DFT results

1. α-cristobalite SiO2(101) with 4.9 Si-H per nm², reaction Ru(PhEt)(Et-chd) → Ru(PhEt)* + Et-chd (with further changes of bonds; Ru(PhEt)(Et-chd) = (1-ethyl-1,4-cyclohexadiene)(ethylbenzene)ruthenium), 1.63 nm² cell: optB88-vdW//r²SCAN+rVV10 (remark: not checked against measurements; other bonds change too) reaction energy (from the separated reactants to the separated products) 0.95 eV
2. bare TiN(100), H2 adsorbed on a full inhibitor layer of hexafluoroacetylacetone (enol) (bound by Hhfac → C5HO2F6* + ½ H2; 2.8 per nm²), 1.78 nm² cell, gas at 10 Pa: transition-state theory on optB88-vdW//r²SCAN+rVV10 (remark: r2SCAN+rVV10 missed its lab check on layers' densities and losses) log10 of the equilibrium fractional coverage by the intact molecule, ignoring reactions (250 °C) -8.5
3. clean W(110) surface, reaction HfCpCl3 → C5H4Cl3Hf* + H* (by C-H scission; HfCpCl3 = trichloro(cyclopentadienyl)hafnium) at a full inhibitor layer of butanethiol (bound by BuSH → C4H9S* + ½ H2; 6.1 per nm²), less one molecule per cell,, supercell area 1.48 nm², p_gas = 10 Pa: transition-state theory on optB88-vdW//r²SCAN+rVV10 (remark: not checked against measurements; the inhibitors move aside, over an unknown barrier; the reference layer relaxed to a lower form; with estimated vibrations) Arrhenius activation energy of the reaction from the adsorbed state (250 °C) 1.65 eV, log10 of the rate constant of the reaction from the adsorbed state in s⁻¹ (250 °C) -3.7, log10 of the reverse rate constant in s⁻¹ (250 °C) 1.0, log10 of the reaction probability per collision (250 °C) -16.2
4. a-HfO2 with a surface OH coverage of 6.7 per nm², reaction O-H* + HfCp(OMe)3 → O-Hf(C5H5)(OMe)2* + MeOH (HfCp(OMe)3 = (cyclopentadienyl)trimethoxohafnium) at a full inhibitor layer of aniline (bound by aniline + OH* → C6H6N* + H2O; 4.2 per nm²), 1.19 nm² surface unit cell: rev-vdW-DF2//r²SCAN+rVV10 (remark: not checked against measurements; a surface atom is drawn up, over an unknown barrier; an unconfirmed saddle; one patch of a glass that a learned potential made) transition-state energy (relative to the separated reactants) 1.59 eV, activation barrier (from the adsorbed state) 2.17 eV, shift of the transition-state energy by the inhibitor (inhibited less uninhibited surface, each at its best site) 3.08 eV
5. clean Cu(111) surface, reaction HfCp(OMe)3 → Hf(OMe)3* + C5H5* (HfCp(OMe)3 = (cyclopentadienyl)trimethoxohafnium) at a full inhibitor layer of butanethiol (bound by BuSH → C4H9S* + ½ H2; 6.1 per nm²), supercell area 1.48 nm², p_gas = 10 Pa: transition-state theory on rev-vdW-DF2//r²SCAN+rVV10 (remark: not checked against measurements; a structure isn't fully relaxed; a surface atom is drawn up, over an unknown barrier; from a constrained structure, not a true saddle; its electronic state is in doubt; with estimated vibrations) log10 of the rate constant of the reaction from the adsorbed state in s⁻¹ (250 °C) -28.5
6. Ru(0001), with a quarter layer of O in hcp hollows (2×2), reaction Ru(EtCp)2 → C14H17Ru* + H* (by C-H scission, with the H going to the surface's O; Ru(EtCp)2 = bis(ethylcyclopentadienyl)ruthenium) at a full inhibitor layer of aniline (bound by aniline → C6H6N* + ½ H2; 4.0 per nm²), less one molecule per cell,, 1.76 nm² cell, gas at 10 Pa: transition-state theory on optB88-vdW//r²SCAN+rVV10 (remark: not checked against measurements; an unconfirmed saddle; the product can fall back, so it assumes a further step that takes 1 s; with estimated vibrations) log10 of the net rate per site in s⁻¹, ignoring competing reactions (150 °C) -13.1, log10 of the net rate per site in s⁻¹, ignoring competing reactions (250 °C) -13.3, log10 of the net rate per site in s⁻¹, ignoring competing reactions (350 °C) -13.4